Simulation summary

La₃Bi₂Se (Immm, #71), constrained to the La₃Bi₂Te lattice; DFT-PBEsol; lowest optical phonon at the zone centre (negative if imaginary): 50.47 cm⁻¹
Hg7Se6Te (R3m), at 1 GPa; DFT (r2SCAN); lowest optical phonon at the zone centre (negative if imaginary): 11.95 cm⁻¹
Mg2Zn5S7 (R3m), on the lattice of Mg2Cd5S7; MACE-MPA-0 (machine-learned potential); lowest optical phonon at the zone centre (negative if imaginary): 31.65 cm⁻¹
Na₆OPo₂ (P3̄m1, #164); DFT-PBEsol; lowest optical phonon at the zone centre (negative if imaginary): 57.49 cm⁻¹
ordered Hg₀.₇₅Zn₀.₂₅Te (Pm, #6), -3.6% [100] uniaxial strain; Stillinger-Weber (force field); lowest optical phonon at the zone centre (negative if imaginary): 38.89 cm⁻¹
GaBrI2 (Cm); rVV10; lowest optical phonon at the zone centre (negative if imaginary): 34.37 cm⁻¹
GaAlSSe₂ (Cc, #9), (001) biaxial strain, ε = -4.5%; PET-MAD-S 1.6 (machine-learned potential); lowest optical phonon at the zone centre (negative if imaginary): 65.82 cm⁻¹
CuAuIn (Imma, #74); DFT (r2SCAN); lowest optical phonon at the zone centre (negative if imaginary): -27.27 cm⁻¹
BaIrRhO₆ (P312, #149); hybrid DFT (HSE06); lowest optical phonon at the zone centre (negative if imaginary): 80.27 cm⁻¹
MgC2 (P42/mnm); DFT (LDA); lowest optical phonon at the zone centre (negative if imaginary): -111.1 cm⁻¹; mean electronic relative permittivity: 4.348; long-wavelength refractive index (mean over directions): 2.085; birefringence (extraordinary less ordinary index): -0.168
Sc₆CoNi₃Zn₂ (I4mm, #107), (001) biaxial strain, ε = -0.8%; DFT (r2SCAN); lowest optical phonon at the zone centre (negative if imaginary): 85.68 cm⁻¹
FeAu (P4/nmm, #129); hybrid DFT (HSE06); lowest optical phonon at the zone centre (negative if imaginary): 49.53 cm⁻¹